Computed values

| Crystal | Space group | Theory | Result |
|---|---|---|---|
| Ruddlesden-Popper Ba2SnO4 | I4/mmm | r2SCAN | energy of the self-trapped hole level above the valence band maximum 1.42 eV; STH binding energy 0.44 eV; STH level depth on oxygen 1.42 eV |
| TlBC₄N₄ | I4₁/a, tetragonal | r2SCAN | energy of the self-trapped hole level above the valence band maximum 2.82 eV; STH binding energy 1.28 eV |
| Cs₂HfO₃ | Cmcm, orthorhombic | r2SCAN | energy of the self-trapped hole level above the valence band maximum 2.15 eV; STH binding energy 0.75 eV |
| wurtzite-derived MgGeN₂ | - | r2SCAN | energy of the self-trapped hole level above the valence band maximum 0.59 eV; STH binding energy 0.04 eV |
| carlfriesite (CaTe₃O₈) | - | r2SCAN | energy of the self-trapped hole level above the valence band maximum 1.27 eV; STH binding energy 0.41 eV; STH level depth on oxygen 0.00 eV |
| BaGa12O19 | P63mc | r2SCAN | energy of the self-trapped hole level above the valence band maximum 1.53 eV; STH binding energy 0.611 eV |
| C₆H₇NBrCl | Pca2₁, orthorhombic | r²SCAN+rVV10 | energy of the self-trapped hole level above the valence band maximum 1.34 eV; STH binding energy 0.262 eV |
| Sc₂Zr₅O₁₃ | R3, rhombohedral | r2SCAN | energy of the self-trapped hole level above the valence band maximum 1.84 eV; STH binding energy 0.66 eV; STH level depth on oxygen 1.84 eV |
| Ca₂MoO₅ | P1, triclinic | r2SCAN | energy of the self-trapped hole level above the valence band maximum 1.90 eV; STH binding energy 0.95 eV; STH level depth on oxygen 1.90 eV |
| BaLa₂MgO₅ | I4/mcm, tetragonal | r2SCAN | energy of the self-trapped hole level above the valence band maximum 1.58 eV; STH binding energy 0.55 eV; STH level depth on oxygen 1.58 eV |
| Mg₆HfO₈ | Fm3̄m, cubic | r2SCAN | energy of the self-trapped hole level above the valence band maximum 1.40 eV; STH binding energy 0.551 eV |
| Ca₄ZnO₅ | I4, tetragonal | r²SCAN+rVV10 | energy of the self-trapped hole level above the valence band maximum 1.82 eV; STH binding energy 0.954 eV |
| Li2PdO3 | C2/m | r2SCAN | energy of the self-trapped hole level above the valence band maximum 0.71 eV; STH binding energy 0.13 eV; STH level depth on oxygen 0.71 eV |
| NaInGeSe₄ | I4̄, tetragonal | r²SCAN+rVV10 | energy of the self-trapped hole level above the valence band maximum 0.63 eV; STH binding energy 0.21 eV |
| ZrGeO4 | I41/a | r²SCAN+rVV10 | energy of the self-trapped hole level above the valence band maximum 1.45 eV; STH binding energy 0.46 eV |
| Na₆MgTi₃Si₂O₈(PO₄)₄ | P1, triclinic | r²SCAN+rVV10 | energy of the self-trapped hole level above the valence band maximum 2.29 eV; STH binding energy 0.974 eV |
| Mg3MoO6 | R3 | r2SCAN | energy of the self-trapped hole level above the valence band maximum 2.09 eV; STH binding energy 0.90 eV |
| SiC₆P₂H₁₈Cl₄ | P2₁/c, monoclinic | r²SCAN+rVV10 | energy of the self-trapped hole level above the valence band maximum 3.03 eV; STH binding energy 0.858 eV |
| Sc₄In₂O₉ | P3̄c1, trigonal | r2SCAN | energy of the self-trapped hole level above the valence band maximum 1.37 eV; STH binding energy 0.41 eV |
| KNb₃O₈ | Cmcm, orthorhombic | r2SCAN | energy of the self-trapped hole level above the valence band maximum 1.69 eV; STH binding energy 0.64 eV; STH level depth on oxygen 1.69 eV |
| BaTi₅O₁₁ | P2₁/c, monoclinic | r2SCAN | energy of the self-trapped hole level above the valence band maximum 1.73 eV; STH binding energy 0.634 eV |